DFT results

KAgF₂ in P6₃/mmc, No. 194, +3% (11-20) biaxial strain; r²SCAN (remark: without LO-TO splitting); ω_max(Γ): 341 cm⁻¹
Ti₃Ag in Pm-3n, No. 223; PET-OMat-S (machine-learned potential); min. optical phonon freq. at Γ (imag. as negative): 116.7 cm⁻¹
Ga₂B₂AsPSb₂ in C2, No. 5; PBEsol; modulus of rigidity (Hill average): 60.26 GPa; E_VRH: 147.1 GPa; maximum zone-centre vibrational frequency of the computational cell: 640.1 cm⁻¹; alloy formation enthalpy from the I212121 parent compounds GaBPSb and GaBAsSb: -3.296 meV atom⁻¹; VRH Poisson's ratio: 0.220; empirical Vickers hardness estimate: 9.099 GPa
Fe4AlGa3Ge4 in I4mm; PBEsol; V/N: 14.0 A^3/atom